Computed values

ordered Ba0.5Sr0.5TiO3 (Amm2); DFT-PBEsol; d_max from Ba to its first coordination shell: 2.865 Å
ordered BaZr0.5Ti0.5O3 (Pmm2), under uniaxial strain of -0.75% in the [001] direction; DFT-r2SCAN; d_max from Ba to its first coordination shell: 2.992 Å; mean transverse normal strain: 0.160 %